Computed values

| Compound | Space group | System | Functional | ΔE vs. the undeformed cell [meV/atom] | Uniaxial stress (+ tensile, − compressive) [GPa] |
|---|---|---|---|---|---|
| spinel ZnGa2O4 | Fd-3m | -1% uniaxial strain along [111] | PET-OMat-S (machine-learned potential) | 0.865 | -2.562 |